Compound; Space group; Case; Theory; Result
Hf₄Ag₃Au; P4mm; 197Au Mössbauer spectrum; r²SCAN; "gold quadrupole splitting Δ -1.67 mm/s; gold electric field gradient (Vzz) -15.8 ×10²¹ V/m²; EFG asymmetry (Au) 0.00"
BaYAu₂Sb₂; P3̄m1; 197Au Mössbauer spectrum; r²SCAN+rVV10; "gold quadrupole splitting Δ 2.73 mm/s; gold electric field gradient (Vzz) 25.7 ×10²¹ V/m²; EFG asymmetry (Au) 0.00"
CuIrTe₄; C2/m; 193Ir Mössbauer spectrum; r²SCAN+rVV10; "iridium quadrupole splitting Δ 1.07 mm/s; iridium electric field gradient (Vzz) 6.93 ×10²¹ V/m²; EFG asymmetry (Ir) 0.10"
Fe₃Rh₄Ir; Pmma; 193Ir Mössbauer spectrum; r²SCAN; "iridium quadrupole splitting Δ -0.73 mm/s; iridium electric field gradient (Vzz) -4.45 ×10²¹ V/m²; EFG asymmetry (Ir) 0.64"
Ag₂AuSb; I4/mmm; 197Au Mössbauer spectrum; r²SCAN; "gold quadrupole splitting Δ 0.15 mm/s; gold electric field gradient (Vzz) 1.44 ×10²¹ V/m²; EFG asymmetry (Au) 0.00"
Y₄Rh₃Ir; P4/mmm; 193Ir Mössbauer spectrum; r²SCAN; iridium quadrupole splitting Δ 0.10 mm/s
La3Ir2Pt2Ge4; Immm; 193Ir Mössbauer spectrum; r²SCAN; "iridium quadrupole splitting Δ 0.48 mm/s; iridium electric field gradient (Vzz) 2.69 ×10²¹ V/m²; EFG asymmetry (Ir) 0.97"
Sr5IrAu; C2/c; 197Au Mössbauer spectrum; r²SCAN; "gold quadrupole splitting Δ 0.82 mm/s; gold electric field gradient (Vzz) 7.25 ×10²¹ V/m²; EFG asymmetry (Au) 0.61"